First-principles data

We ran RPBE//r2SCAN+rVV10 on the reaction Zr(C2H5)3* + F* + Zn(C2H5)2(g) → Zr(C2H5)4* + ZnF(C2H5)(g) at a top Zr atom (originally bonded to 6 F; already out on the surface, 6.4 Å from its lattice site) on fluorinated m-ZrO2(-111) with 18.0 F/nm² (after surface restructuring, in a cell of 1.33 nm²) (remark: not checked against measurements; includes a rearrangement of the surface; the surface has many rebuilt forms, and lower ones may exist; the surface is metastable, as it has a lower form) and found that its reaction energy ΔE for taking up the ligand is 1.96 eV.
When the reaction Hf(NMe2)* + F* + HNMe2(g) → Hf(NMe2)2* + HF(g) at a top Hf atom (originally bonded to 6 F) on HfOF2 in the amorphous phase (A = 1.39 nm² per surface cell) is calculated with HSE06-D3(BJ)//r2SCAN+rVV10 (remark: not checked against measurements; one site of one small amorphous model), the reaction energy ΔE for taking up the ligand is 0.59 eV.
When the reaction Al(NMe2)2* + F* + HNMe2(g) → Al(NMe2)3* + HF(g) at a top Al atom (originally bonded to 6 F) on α-AlF3(01-12), six-coordinated site (A = 1.92 nm² per surface cell) is calculated with RPBE//r2SCAN+rVV10 (remark: not checked against measurements; a state may be metastable), the reaction energy ΔE for taking up the ligand is 0.70 eV.
When the reaction Sr(acnac)* + F* + Hacnac(g) → Sr(acnac)2* + HF(g) (acnac = 4-iminopent-2-en-2-olate) at a top Sr atom (originally bonded to 7 F) on SrF2(111) facet (A = 1.29 nm² per surface cell) is calculated with r2SCAN+rVV10 (remark: not checked against measurements), the reaction energy ΔE for taking up the ligand is 0.80 eV.
We ran rev-vdW-DF2//r2SCAN+rVV10 on the reaction Ni* + F* + H(Me2amd)(g) → Ni(Me2amd)* + HF(g) (Me2amd = N,N'-dimethylacetamidinate) at a top Ni atom (originally bonded to 5 F) on NiF2(110) facet (A = 1.20 nm² per surface cell) (remark: not checked against measurements; its electronic state is in doubt) and found that its reaction energy ΔE for taking up the ligand is -1.08 eV.
When the reaction Hf(acac)3* + F* + Hacac(g) → Hf(acac)4* + HF(g) at a top Hf atom (originally bonded to 6 F) on HfF4(-111) (1.78 nm² cell) is calculated with RPBE//r2SCAN+rVV10 (remark: not checked against measurements; a state may be metastable; crowded by its periodic images), the reaction energy ΔE for taking up the ligand is 2.18 eV.
When the reaction ZnCl* + F* + HCl(g) → ZnCl2* + HF(g) at a top Zn atom (originally bonded to 5 F) on ZnF2(101) facet (A = 1.32 nm² per surface cell) is calculated with HSE06-D3(BJ)//r2SCAN+rVV10 (remark: not checked against measurements; a state may be metastable), the reaction energy ΔE for taking up the ligand is -0.38 eV.
We ran r2SCAN+rVV10 on the reaction Ga* + F* + H(Me2amd)(g) → Ga(Me2amd)* + HF(g) (Me2amd = N,N'-dimethylacetamidinate) at a top Ga atom (originally bonded to 5 F) on GaF3 in the amorphous phase (A = 1.39 nm² per surface cell) (remark: not checked against measurements; one site of one small amorphous model) and found that its reaction energy ΔE for taking up the ligand is -0.77 eV.
We ran HSE06-D3(BJ)//r2SCAN+rVV10 on the reaction Pb* + F* + HCl(g) → PbCl* + HF(g) at a top Pb atom (originally bonded to 7 F) on (111) crystal plane of beta-phase PbF2, as a surface (A = 1.35 nm² per surface cell) (remark: not checked against measurements; may include a rearrangement of the surface) and found that its reaction energy ΔE for taking up the ligand is -0.26 eV.
We ran r2SCAN+rVV10 on the reaction Al(CF3COO)* + F* + CF3COOH(g) → Al(CF3COO)2* + HF(g) at a top Al atom (originally bonded to 3 O and 3 F) on (0001) surface of fluorinated α-Al2O3, 15.3 F atoms/nm² (A = 1.37 nm² per surface cell) (remark: not checked against measurements; a state may be metastable) and found that its reaction energy ΔE for taking up the ligand is 0.93 eV.
When the reaction NiCl2(NH3)* + NH3(g) → NiCl2(NH3)2* at a top Ni atom (originally bonded to 5 O) on clean NiO(100) slab (A = 1.38 nm² per surface cell) is calculated with ωB97M-V//r2SCAN+rVV10 (remark: not checked against measurements), the reaction energy ΔE for taking up the ligand is -0.74 eV.